Crystal & Symmetry & Case & Functional & Result \\
\hline
InGaAlP3 & Imm2 & (010) surface, 9.9 Å film & DFT (PBEsol) & mean distance to the nearest neighbour 2.381 Å; distance between the film's outermost nuclei 8.489 Å; shortest distance between two atoms 2.324 Å \\
rhombohedral thallium(I) oxide & R$\bar{3}$m, no. 166 & nanosheet, 1-layer-thick film & PBE+D3(BJ) & mean distance to the nearest neighbour 2.559 Å; height between the outermost atoms 3.074 Å; lattice constant a 3.543 Å \\
monoclinic ScSbSeTe$_{2}$ & Cm, no. 8 & nanosheet, 2-layer slab & PBE+D3(BJ) & mean distance to the nearest neighbour 2.879 Å; height between the outermost atoms 16.79 Å; mean spacing of the layers 9.899 Å \\
KYS2 & R-3m & (11-20) surface, 8.1 Å film & DFT (PBE) & mean distance to the nearest neighbour 2.766 Å; distance between the film's outermost nuclei 6.440 Å; shortest distance between two atoms 2.587 Å \\
PbBr2 & Pnma & sheet, 2 layers & rev-vdW-DF2 & mean distance to the nearest neighbour 3.048 Å; height between the outermost atoms 9.942 Å; mean spacing of the layers 6.539 Å \\
rhombohedral CdGa$_{4}$As$_{4}$S(11$\bar{2}$0) & R3m, no. 160 & 6.0 Å thick film & r2SCAN meta-GGA & mean distance to the nearest neighbour 2.412 Å; distance between the film's outermost nuclei 4.499 Å; shortest distance between two atoms 2.230 Å \\
vaesite (nickel disulfide) & - & (110) facet, 3.9 Å thick film & DFT (PBEsol) & mean distance to the nearest neighbour 2.103 Å; distance between the film's outermost nuclei 4.471 Å; shortest distance between two atoms 2.088 Å \\
trigonal W$_{2}$Mo(10$\bar{1}$0) & P$\bar{3}$m1, no. 164 & 7.7 Å thick film & DFT (PBEsol) & mean distance to the nearest neighbour 2.572 Å; distance between the film's outermost nuclei 6.068 Å; shortest distance between two atoms 2.538 Å \\
monoclinic HfTiSi$_{4}$(001) & P2/c, no. 13 & 9.0 Å thick film & DFT (PBEsol) & mean distance to the nearest neighbour 2.511 Å; distance between the film's outermost nuclei 7.880 Å; shortest distance between two atoms 2.393 Å \\
L12 AuCu3 & Pm-3m & (111) surface, 6.5 Å film & DFT (PBEsol) & mean distance to the nearest neighbour 2.572 Å; distance between the film's outermost nuclei 4.358 Å; shortest distance between two atoms 2.547 Å \\
PdNiSi2 & Pmn21 & (010) surface, 16.0 Å film & DFT-LDA & mean distance to the nearest neighbour 2.312 Å; distance between the film's outermost nuclei 14.81 Å; shortest distance between two atoms 2.234 Å \\
trigonal tellurium(0001) & - & 6.0 Å thick film & DFT (PBE) & mean distance to the nearest neighbour 3.090 Å; distance between the film's outermost nuclei 3.363 Å; shortest distance between two atoms 3.090 Å \\